Computed values

single Co adatom on the Al(111) surface alloy with 25 at.% Ga in the outermost layer
functional: transition-state theory on RPBE with r²SCAN+rVV10's prefactor
remark: not checked against measurements; the adatom is metastable, as it's lower once it enters or rearranges the surface; functionals disagree on its spin; the added element's arrangement is assumed; the prefactor is assumed, and may be tenfold off
exchange frequency per pathway with a surface atom at 25 °C: 1.1e+10 s⁻¹
exchange frequency per pathway with a surface atom at 100 °C: 3.6e+10 s⁻¹
exchange frequency per pathway with a surface atom at 250 °C: 1.4e+11 s⁻¹

one adsorbed Pt atom on an Mo(211) substrate
functional: transition-state theory on r²SCAN+rVV10
remark: this method missed its lab check on barriers; the slab's magnetism may be an artefact; the prefactor is assumed, and may be tenfold off
exchange frequency per pathway with a surface atom at 25 °C: 1.1e-13 s⁻¹
exchange frequency per pathway with a surface atom at 100 °C: 1.2e-08 s⁻¹
exchange frequency per pathway with a surface atom at 250 °C: 0.0069 s⁻¹
exchange frequency per pathway with a surface atom at 400 °C: 10 s⁻¹

a single Mo adatom on one layer of pseudomorphic Ru on Pt(111)
functional: transition-state theory on RPBE with PBEsol's prefactor
remark: not checked against measurements; the added element's arrangement is assumed; the prefactor is assumed, and may be tenfold off
exchange frequency per pathway with a surface atom at 25 °C: 150 s⁻¹
exchange frequency per pathway with a surface atom at 100 °C: 17000 s⁻¹
exchange frequency per pathway with a surface atom at 250 °C: 3.8e+06 s⁻¹
exchange frequency per pathway with a surface atom at 400 °C: 7.5e+07 s⁻¹